Calculated properties

1. PbSnO3 in R-3: MACE-MPA-0 (machine-learned potential) (remark: doubtful: it relaxed to a cell whose proportions differ from the given one's by over 8%) elastic stiffness constant C44 2.26 GPa, Poisson's ratio from the Hill-averaged bulk and shear moduli 0.313, isotropic aggregate V_P 2.687 km s⁻¹, polycrystalline transverse sound velocity 1.403 km s⁻¹, Θ_D (elastic) 174.0 K
2. GaAlAsSb in P3m1: PET-OMAD-S (machine-learned potential) elastic stiffness constant C44 24.99 GPa, Poisson's ratio from the Hill-averaged bulk and shear moduli 0.275, Vickers hardness predicted by an empirical model 4.347 GPa, isotropic aggregate V_P 4.439 km s⁻¹, polycrystalline transverse sound velocity 2.474 km s⁻¹, Θ_D (elastic) 277.2 K